compound & method & remark & VBO (film relative to the substrate) [eV] & CBO (film relative to the substrate) [eV] \\
\hline
P-4m2 InGaAs$_2$ (112) [zincblende (110)]/P-4m2 InGaP$_2$ (100) [zincblende (110)] heterointerface, coincidence cell 3 & r²SCAN+rVV10 with dielectric-dependent hybrid r²SCAN band edges & not checked against measurements & 0.51 & -0.80 \\